Calculated properties

1. Ge2 Hf1 O8 Ti1 (Pmm2, #25): MACE-MPA-0 (machine-learned potential) (remark: doubtful: it includes the strain energy of another functional's geometry) formation energy per atom -2.4 eV per atom
2. β-yttrium disilicate, -1.6% isotropic strain within the (100) plane: PBE ΔE vs. the undeformed cell 4.410 meV atom⁻¹, average of the two in-plane principal stresses (tension taken as positive) -3.097 GPa
3. Ta2PdCoSi4 (Pm), at 3 GPa: optB88-vdW mean density of states in a window of roughly ±0.2 eV centred on EF 0.487 states/eV per atom
4. AgHg2N (P4/mmm): PBEsol elastic stiffness c44 -6.76 GPa
5. Ge1 Si3 Sn2 (I4̄m2, #119), under 3 GPa: PBE+D3(BJ) calculated bandgap energy 0.3 eV
6. Ge3 N8 Si1 Zn4 (P1, #1), [010] axis strained uniaxially by +2.4%: r2SCAN a 5.395 Å, unit-cell parameter b 5.564 Å, c-axis length 6.289 Å, volumetric mass density 5.452 g/cm^3, average nearest-neighbor distance ⟨dNN⟩ 1.857 Å, minimum distance from Si to its nearest neighbors 1.747 Å
7. Pb2SSe (R-3m): PET-OMAD-S (machine-learned potential) lowest Γ-point phonon frequency excluding acoustic modes (imaginary reported as negative) 51.09 cm-1
8. HfZrTi2Mo2N6 (Pm), +2% biaxial strain in the (001) plane: r2SCAN a 5.526 Å, unit-cell parameter b 3.129 Å, c-axis length 7.516 Å, volumetric mass density 8.196 g/cm^3, average nearest-neighbor distance ⟨dNN⟩ 2.122 Å, minimum distance from Zr to its nearest neighbors 2.179 Å
9. Chevrel-phase Mo₆InSe₈ (R3̄, #148), -1% isotropic strain within the (0001) plane: PBEsol mean density of states in a window of roughly ±0.4 eV centred on EF 0.530 states/eV per atom, ΔE vs. the undeformed cell 1.364 meV atom⁻¹, average of the two in-plane principal stresses (tension taken as positive) -1.011 GPa
10. nitratine (NaNO3) (R-3c): PBE+D3 lowest Γ-point phonon frequency excluding acoustic modes (imaginary reported as negative) 55.14 cm-1
11. nickeline (nickel arsenide) (P6₃/mmc, #194), -3% isotropic strain within the (0001) plane: MACE-MPA-0 (machine-learned potential) ΔE vs. the undeformed cell 23.78 meV atom⁻¹, average of the two in-plane principal stresses (tension taken as positive) -8.037 GPa
12. stannite Cu₂CdSiTe₄ (I4̄2m, #121), [110] axis strained uniaxially by +1.6%: PBE calculated bandgap energy 0.4 eV